breakdown of CHCHCCHCHC already adsorbed on rhodium (100) into CHCHCCHCH* and adsorbed C | RPBE//rev-vdW-DF2 (remark: not checked against measurements) | reaction energy relative to isolated adsorbed species, without coadsorbate interactions -0.56 eV
substitutional F on the O site in amorphous In-Ga-O (In:Ga = 1:5), in place of an O atom that had two Ga neighbors at 1.82 and 1.85 Å and one In neighbor at 2.13 Å | DD-PBE0 (remark: a learned potential made the glass; not checked against measurements; one site in one model) | Fermi level, counted upwards from the conduction band minimum, at which the ion takes two electrons and parts into a neutral O vacancy and a distant ion (charge +1) -0.26 eV
*AlH(CH3)2 → *AlH(CH3) + *CH3 on NiAl(110) (Al/Ni-terminated, Ni precoverage 22.4 nm⁻²), surface cell area 0.94 nm² | rev-vdW-DF2 (remark: this method missed its lab check on clean surfaces' barriers; the surface itself rearranges) | energy of the activated complex relative to the reactant in the gas phase -2.44 eV | transition-state energy relative to that on the clean surface, both referenced to the gas phase -1.05 eV
unsupported (101) nanosheet comprising 8 cationic layers of orthorhombic Pca21-Hf0.5Zr0.5O2, spontaneous polarization along c, Hf/Zr/Hf/Zr plane sequence, top and bottom surfaces each with 1 NH3 added per 37 Å² | LDA on r2SCAN+rVV10 geometries (remark: not checked against measurements; includes the effect of the field from its faces' net charge; it may have no barrier to the lower form; only metastable) | slab energy in excess of the bulk crystal and free NH3 at 0 K, divided by the total area of both surfaces 1.251 J m⁻² | formation energy relative to monoclinic P21/c bulk and gas-phase NH3 at 0 K 402.4 meV per cation
wurtzite AlN (P63mc), Ni on Al's site, charge -1, spin 1, about Cs symmetry, nucleus: N with 3 Al at 1.85 Å and 1 Ni at 2.03 Å, 2.03 Å from the atom with the most spin | HSE06 | ¹⁴N isotropic hyperfine coupling constant 7.35 MHz | dipolar hyperfine coupling T of ¹⁴N (A∥ = A_iso + 2T) 1.83 MHz | e²Qq/h (¹⁴N) 0.61 MHz | nuclear quadrupole coupling asymmetry η 0.02 | Voronoi spin population of the atom 0.062 electrons | PAW-sphere s spin population of the atom 0.005 electrons
the reaction NH* + O* → OH* + N* on Si-terminated CoSi2(111) precovered with 9.9 N per nm², 1.12 nm² cell | harmonic transition-state theory on RPBE//rev-vdW-DF2 (remark: the surface itself rearranges; the layer rearranges into a higher form than its reference, and a lower one may exist; the program warned about an electronic state; may include a further rebuilding of the surface) | common logarithm of the rate constant of the back reaction in s⁻¹ per site, at 300 °C and unit coverages 9.0
transgranular (lattice) diffusion of C in fcc Cu | PBEsol (remark: the same calculation in r2SCAN missed its lab check) | migration barrier of interstitial C 1.20 eV
Si0.5Ge0.5(100) with OH and H coadsorbed at the Si and Ge sites, respectively, of every dimer, on alternate sides of the row, C atom (in C5H2F6O2; bonded to O and 2 C) of reacted hexafluoroacetylacetone (enol) (inserted into a surface Ge-Si bond), coverage = 0.82/nm2 | PBEsol ΔSCF on r2SCAN+rVV10 geometries (remark: its lab check passed, but had no case like this; one random arrangement of the alloy; other products may be lower; less sure, as electrons probably drifted into a level that the hole pulls down) | E_B(C 1s) (adsorbate-free surface E_vac = 0, calibrated to one experimental line) 291.03 eV
the (112)[1-10] symmetric tilt grain boundary in C11b MoSi2, pulled along its normal at 0 K with the lateral lattice held, 42-site bicrystal 4.5 Å across at its narrowest with boundaries 14 Å apart, 450 eV cutoff, strain counted from the clean bicrystal's length | r2SCAN | distance between the Mo-Si neighbours that the load stretches most (at the highest stress) 3.25 Å | radius of the largest void at peak stress, measured to the nearest nucleus 2.5 Å | peak sideways sliding between neighbouring atoms at σ_max 0.2 Å
surface step HCl* + O* → OH* + Cl* over Al/Ru-terminated RuAl(110) | harmonic transition-state theory on r2SCAN+rVV10//rev-vdW-DF2 (remark: the same calculation in rev-vdW-DF2 missed its lab check on barriers; the slab's lower magnetic state isn't used) | log10 of the forward rate coefficient in s⁻¹ per surface site at 200 °C, for unit coverages of the reactants 13.0 | log10 of the forward rate coefficient in s⁻¹ per surface site at 300 °C, for unit coverages of the reactants 13.0 | log10 of the forward rate coefficient in s⁻¹ per surface site at 400 °C, for unit coverages of the reactants 12.9 | common logarithm of the rate constant of the back reaction in s⁻¹ per site, at 300 °C and unit coverages 5.0
α-cristobalite SiO2(101) with 4.9 single silanols per nm², adsorbed product of the step O-Ta(NMe2)4* + H → O-Ta(NMe2)3* + HNMe2 (earlier: Ta(NMe2)5 binds at O-H and loses NMe2 as HNMe2), coverage 0.61 per nm² | r2SCAN on r2SCAN+rVV10 geometries (remark: the product may have lower forms) | adsorbate-induced vacuum level shift relative to the adsorbate-free surface -0.77 eV
bare Ge(100), with buckled dimers (p(2×2)), P atom (in Cl2P; bonded to 2 Cl, and to Ge of the surface) of reacted PCl3 (split into Cl2P (on Ge) and Cl (on Ge)), coverage 0.78 per nm² | HSE06 ΔSCF on r2SCAN+rVV10 geometries (remark: its lab check passed, but had no case like this; other products may be lower; less sure, as electrons probably drifted into a level that the hole pulls down) | E_B(P 2p3/2) (adsorbate-free surface E_vac = 0, calibrated to one experimental line) 136.18 eV
amorphous In-Ga-Zn oxide (In:Ga:Zn = 3:1:2), O atom (bonded to 2 Ga and 1 Zn; 3.29 Å from the defect) at an O vacancy with one H 2.8 Å away (charge -1; as H on metal; the missing O was bonded to 1 In, 1 Ga and 2 Zn; the metals nearest to the vacant site are Ga at 1.5 Å, In at 1.8 Å, Zn at 2.7 Å, Zn at 2.9 Å and Zn at 3.0 Å) | r2SCAN (remark: not checked against measurements; a learned potential made the glass; it may ionize in a larger cell; metals trap two of the electrons, and in HSE06 such forms are almost never as stable as charge +1; without the cell's charged background, about 0.2 eV higher per unit of positive charge; with the core hole its sign may differ) | initial-state oxygen 1s core-electron binding energy minus its mean value in the film without defects -0.32 eV | change in the atom's initial-state O 1s binding energy on introducing the defect -0.24 eV
interstitial zinc near the interface between amorphous SiO2 and amorphous InGaZnO4 in model 2, host a-SiO2, depth from interface 1: 0.7 Å, bonded neighbors: 4 O at q = +2, 4 O at q = 0 | r2SCAN (remark: one site in one model; includes a wider rearrangement of the stack; the same calculation in HSE06 missed its lab check) | defect effective U parameter centered on charge state +1 -1.32 eV
Zn0.67Mg0.33O:Li (rock salt, 4.17 cation% Li, 2.08% of O sites vacant for charge compensation), zero pressure, one Zn30Mg16Li2O47 SQS | r2SCAN+rVV10 (remark: this method missed its lab check) | energy referenced to the wurtzite polymorph -14.7 meV per formula unit
a bilayer of GaSe-type GaInS2 (S-In-Ga-S from the bottom) on SnSe2 in AbC BccB stacking, sites lettered from the bottom, anions in capitals, strained to a common lattice | optB86b-vdW (remark: not checked against measurements) | dipole potential step (upper vacuum relative to lower vacuum) 275.6 mV | interlayer shear frequency ω_S in the rigid-layer model 14.1 cm^-1 | rigid-layer breathing mode frequency 27.5 cm^-1
amorphous In-Ga-Zn oxide (In:Ga:Zn = 1:3:6), Ga atom (bonded to 4 O; 2.65 Å from the defect) at interstitial H (charge -1; as a hydroxyl; nearest metals Zn at 2.4 Å, Ga at 2.4 Å, Zn at 2.5 Å, Zn at 2.6 Å and Ga at 2.6 Å) | LAK on r2SCAN geometries (remark: such values missed their lab check; a learned potential made the glass; metals trap two of the electrons, and in HSE06 such forms are almost never as stable as charge +1; includes a lasting rearrangement of the glass) | ⁷¹Ga C_Q 16.9 MHz
monoclinic ZrO2 (P21/c), Si on Zr's site next to Y on Zr's site, charge -1, atom: Y with 7 O at 2.14 to 2.39 Å, part of the defect | r2SCAN | Y Bader charge q (ground state) 2.24 e
the reaction Mo((CH3)3CN)2(N(CH3)2)(NH2)* → Mo((CH3)3CN)2(HN(CH3)2)(NH)* on Mo/N-terminated β-Mo2N(001) | harmonic transition-state theory on RPBE//rev-vdW-DF2 | log10(k_rev/s⁻¹) at 300 °C 9.3
amorphous ternary oxide containing indium and zinc in a mole ratio of 5 to 1, O atom (bonded to 3 In and 1 Zn; 3.07 Å from the defect) at interstitial H (charge -1; as H on metal; nearest metals In at 1.9 Å, In at 2.0 Å, In at 2.8 Å, Zn at 3.0 Å and In at 3.2 Å) | LAK on r2SCAN geometries (remark: such values missed their lab check; a learned potential made the glass; usually not the lowest form at this charge; includes a lasting rearrangement of the glass) | NQCC C_Q for ¹⁷O 3.59 MHz
clean Si(001)-2×1, band of the antisymmetric Si-C stretch of C bonded to B and three Si (one mode per cell) at the reacting site after the step BH3(g) → BH2* + H* (at the two atoms of one dimer (bare Si and bare C)), 2.4 nm² cell | rev-vdW-DF2 (remark: not checked against measurements; the product may have lower forms; less sure, as it couples to atoms that were held) | IR intensity per cell with the field normal to the surface 0.0 km/mol
pristine GaN(10-10), ordered monolayer of the phosphonic acid C2H7O3P (R-PO(OH)2 → RPO3H* + H*, R = ethyl, H* on a surface anion), grafting density 4.06 molecules/nm², 2 per simulation cell | rev-vdW-DF2 (remark: this kind of calculation missed its lab check; such changes were mostly too negative; protons moved, so the layer isn't quite the equation's product) | ΔWF upon coating (vacuum-level offset, band bending not included) 0.41 eV
V (Im-3m), in tension along [100], other stresses relaxed | r2SCAN (remark: past the first instability in r2SCAN) | length of the most stretched V–V bond at 7.5% tensile strain 3.206 Å | length of the most stretched V–V bond at 10% tensile strain 3.281 Å | length of the most stretched V–V bond at 12.5% tensile strain 3.355 Å | length of the most stretched V–V bond at 15% tensile strain 3.430 Å | length of the most stretched V–V bond at 17.5% tensile strain 3.504 Å | length of the most stretched V–V bond at 18.8% tensile strain 3.542 Å
amorphous-Al2O3/β-Ga2O3(-201) stack, Ga atom (bonded to 5 O at 1.90 to 2.04 Å; 2.2 Å from the defect's centre; 2.3 Å into the β-Ga2O3 from the interface) at an O vacancy (charge +2; 0.8 Å into the β-Ga2O3 from the interface) in a stack | HSE06 ΔSCF (remark: atoms' shifts narrowly missed their lab check; one small model of the interface; the glass has partly ordered; includes a wider rearrangement of the stack) | E_B(Ga 2p, with defect) − E_B(Ga 2p, same atom without defect) 0.92 eV
zinc blende BN, substitutional H impurity at the N site (H_N), neutral charge state, relaxed off-site H configuration | PBEsol (partly with r2SCAN force constants) + T-matrix and Boltzmann transport (remark: the same calculation in r2SCAN missed its lab check; from a small supercell, whose images affect the defect strongly; rough, as a distortion around the defect is nearly unstable) | defect concentration for a 10% reduction in lattice thermal conductivity at 300 K 2e+18 cm⁻³ | defect concentration for a 50% reduction in lattice thermal conductivity at 300 K 3.3e+19 cm⁻³
interstitial H close to the interface of Al2O3 on the In-terminated (001) surface of InAs, 7.1 Å into the InAs from interface 1, the upper cation-terminated (001) face of InAs against Al2O3, bonded to 1 As at charge +1, bonded to 1 In at charge -1 | HSE06 (remark: one site in one model; its depth differs with its charge; this method missed its lab check) | defect effective U parameter centered on charge state 0 -0.85 eV
luzonite Ga3AlAs4 (P-43m), C on Ga's site, an ordered alloy, with the pure elements as reservoirs | rev-vdW-DF2 with HSE06 band edges (remark: not checked against measurements) | formation energy for E_F in the middle of the band gap 4.28 eV | favored charge state for the Fermi level at the gap center 1 e
Ga vacancy (V_Ga) near the heterojunction of pseudomorphic Al0.5Ga0.5N with GaN(0001), in GaN, 1.6 Å from interface 2 (GaN (000-1), N face, against Al0.5Ga0.5N), 4 N neighbours | TASK (remark: one site in one model; a metastable level in HSE06; a broken-symmetry spin state; the same calculation in HSE06 missed its lab check) | energy of the +1/0 transition level relative to the valence-band edge of GaN 0.04 eV
AuAl2 (Fm-3m), Si on Al's site, rich limits set by the pure elements or spontaneous vacancies, ignoring other compounds | optB86b-vdW on r2SCAN geometries (remark: not checked against measurements) | dissolution energy of Si from bulk Si (Au-rich) 0.29 eV | dissolution energy of Si from bulk Si (Al-rich) 0.95 eV
sinoite (Si2N2O), defect pair of an O antisite on the N site and a N antisite on the O site (O_N–N_O), charge +1, spin 1/2, about C1 symmetry, nucleus: Si with 4 N at 1.70 to 1.72 Å, 1.7 Å from the atom with the most spin | HSE06 (remark: the isotropic part lacks core polarization) | isotropic part of the ²⁹Si hyperfine tensor 29.7 MHz | ²⁹Si dipolar hyperfine coupling T (A∥ = a_iso + 2T) -0.92 MHz
SiO2 (nitrided) on SiC (4H polytype, polar planes), Si atom (bonded to 2 O at 1.64 Å, 1 C at 1.86 Å and 1 Si at 2.53 Å; 1.5 Å from the defect's centre; 1.0 Å into the amorphous SiO2 from the interface at the C face (000-1) of 4H-SiC) at an O vacancy (charge 0; 1.5 Å into the amorphous SiO2 from the interface at the C face (000-1) of 4H-SiC) in a stack | HSE06 (remark: one small model of the interface) | ground-state intrinsic atomic orbital (IAO) charge on the silicon atom 1.20 e
corundum (Al2O3), defect pair of a substitutional Zn impurity at the Al site and a substitutional Y impurity at the Al site (Zn_Al–Y_Al), charge +2, spin 3/2, about C1 symmetry, nucleus: Al with 6 O at 1.83 to 2.00 Å, 1.91 Å from the atom with the most spin | r2SCAN on HSE06 geometries (remark: the ground state is unsure) | e²qQ/h of ²⁷Al -2.78 MHz | Voronoi spin population of the atom -0.007 electrons